We ran LDA on a Pt-on-Mg substitution (site 1 of 2) in magnesium orthovanadate (Mg3V2O8) (space group Cmce) (1 of 6 replaced) (remark: doubtful: it includes the strain energy of another functional's geometry) and found that its substitution energy is 6.95 eV.

We ran r2SCAN+SOC on a C-on-P substitution in Ga2AlN2P (space group P63mc) (1 of 6 replaced) (remark: doubtful: it includes the strain energy of another functional's geometry) and found that its substitution energy is 0.23 eV.

We ran HSE06 on a Zr-on-Lu substitution (site 2 of 3) in lutetium(III) telluride (Lu2Te3) (space group R-3) (1 of 12 replaced) (remark: doubtful: it includes the strain energy of another functional's geometry) and found that its substitution energy is 1.82 eV.

We ran r2SCAN on a Mn-on-Cu substitution in chalcopyrite copper aluminum telluride (1 of 8 replaced) and found that its substitution energy is 0.69 eV.

We ran r2SCAN+rVV10 on a Lu-on-Ba substitution (8-fold site) in beta-barium orthotitanate (1 of 8 replaced) (remark: doubtful: it includes the strain energy of another functional's geometry) and found that its substitution energy is 0.36 eV.

When a Sn-on-Bi substitution in a sheet of MgBi2Te4 (1 of 8 replaced) is calculated with r2SCAN, the substitution energy is 0.37 eV.

When an As-on-Te substitution in Pd7SnP2Te2 (space group I4/mmm) (1 of 4 replaced) is calculated with MACE-MPA-0 (machine-learned potential), the substitution energy is 0.70 eV.

We ran PET-MAD-S 1.6 (machine-learned potential) on a Cd-on-Pd substitution in SrPd2GeP (space group I4mm) (1 of 10 replaced) and found that its substitution energy is 1.11 eV.

We ran HSE06 on a Ga-on-Ge substitution in GeSi5 (space group Pmn21) (1 of 4 replaced) and found that its substitution energy is 0.86 eV.

When a Zn-on-Ag substitution (site 1 of 2) in Ag2HgBr2I2 (space group C2) (1 of 10 replaced) is calculated with r2SCAN, the substitution energy is 0.01 eV.

When Cd substituting for Ga in GeGa2O4 (space group Ama2) (1 in 12) is calculated with SOGGA (remark: doubtful: it includes the strain energy of another functional's geometry), the substitution energy is 2.73 eV.

We ran r2SCAN-L on an As-on-vanadium substitution (12-fold site) in V3B2 (space group P4/mbm) (1 of 18 replaced) (remark: doubtful: it includes the strain energy of another functional's geometry) and found that its substitution energy is 2.05 eV.